1. WGeSi [I4mm], (110) surface, 13.9 Å film: MACE-MPA-0 (machine-learned potential) specific surface energy 1.49 J/m²